First-principles data

* initially bare amorphous HfO2, after adsorbing 7.5 HF per nm², 1.20 nm² cell: r2SCAN+rVV10 (remark: a rebuilt layer, which a real surface needn't reach; from a provisional projection; one patch of a glass that a learned potential made) mean F-Hf ICOHP (added F bonded to 1 Hf) -6.18 eV, mean F-Hf bond order ICOBI (added F bonded to 1 Hf) 0.69